PBEsol gives zincblende SiGe (under biaxial strain of -1.6% in the (110) plane) a strain energy per atom of 6.622 meV atom⁻¹ and an average in-plane stress (σxx + σyy)/2 (tensile > 0) of -3.097 GPa.